Computed values

Formula & Space group & Case & Method & Result \\
\hline
rhombohedral BaBi$_2$Al$_2$O$_7$ & R32 & - & hybrid DFT (HSE06) & wavenumber of the lowest-lying optical phonon at the Brillouin zone centre (negative if imaginary) 35.85 cm-1 \\
monoclinic Ga$_2$AlTe$_3$ & C2/m & -2.4% uniaxial strain parallel to [010] & rVV10 & volume per atom 31 Å3/atom \\